Simulation summary

When Mg(0001) on a LaScO3(100) substrate is calculated with r2SCAN+rVV10 with HSE06 band edges, the Φ_Bn is 1.50 eV.